W-Pt-Cu compound WPt<sub>5</sub>Cu<sub>4</sub> (P4/mmm); vdW-DF (remark: doubtful: it includes the strain energy of another functional's geometry); E<sub>form</sub> -0.12 eV per atom
Pt-Ag-Au-Cu compound Pt<sub>6</sub>Ag<sub>3</sub>AuCu<sub>4</sub> (P1); PBEsol; E<sub>form</sub> -0.01 eV per atom
Hf-Ti-Mo-Co compound HfTiMoCo (F-43m); HSE06 (remark: doubtful: it includes the strain energy of another functional's geometry); E<sub>form</sub> -0.07 eV per atom
PtCo2Cu2Al5 (C2/m); r²SCAN; E<sub>form</sub> -0.47 eV per atom